Computed values

Within hybrid DFT (HSE06), Y3PtZn2(11-20) (space group P-3m1, #164) (9.8-Å-thick slab) is found to have a work function of 3.53 eV.
HfNi6Si6(10-11) (space group P6/mmm, #191) (11.1-Å-thick slab) was studied in DFT (PBEsol), where its work function equals 4.96 eV.
Within HISS, a (010) slab of Mg2Zn3Al2 (approximately 10 Å thick, indexed in the ordered unit cell, with Hg on the outermost Mg sites) is found to have a work function of 4.54 eV.
Within v2-sregTM, the (11-20) surface of Ti2InN (space group R-3m) (9.2 Å film) is found to have a work function of 3.72 eV.
Ir2ZnAl(110) (space group Fm-3m, #225) (10.6-Å-thick slab) was studied in DFT (LDA), where its work function equals 5.31 eV.
The (100) surface of IrRhCo2 (space group I-4m2) (5.4 Å film) was studied in hybrid DFT (HSE06), where its work function equals 4.58 eV.
Within r²SCAN+D3(BJ), the (001) surface of Rh8Sn (space group I4/mmm) (7.7 Å film) is found to have a work function of 5.01 eV.
A (101) slab of Ta2Al (about 10 Å thick, with cobalt in place of the outermost aluminum) was studied in DFT (r2SCAN), where its work function equals 4.26 eV.
Ti3TaW4(100) (space group Cmm2, #35) (6.3-Å-thick slab) was studied in hybrid DFT (HSE06), where its work function equals 3.83 eV.
Within mBEEF, LuCuAs2(100) (space group P4/nmm, #129) (7.6-Å-thick slab) is found to have a work function of 4.30 eV.
Within WC, the (11-20) surface of Ba2NiZn (space group R3m) (8.7 Å film) is found to have a work function of 1.35 eV.
Within r²SCAN+rVV10, the (110) surface of TiCoNiZn (space group F-43m) (6.1 Å film) is found to have a work function of 4.65 eV.
Within DFT (r2SCAN), Ru2PtCuAl2(110) (space group P4/mmm, #123) (8.5-Å-thick slab) is found to have a work function of 4.81 eV.
Within mBEEF, La2Zn3Al6(10-10) (space group P-62m, #189) (6.7-Å-thick slab) is found to have a work function of 3.76 eV.
Within DFT (PBEsol), CaMnNiP2(100) (space group I-4m2, #119) (7.5-Å-thick slab) is found to have a work function of 3.99 eV.
Y2Rh2Zn(010) (space group Immm, #71) (8.7-Å-thick slab) was studied in r²SCAN+D3(BJ), where its work function equals 3.44 eV.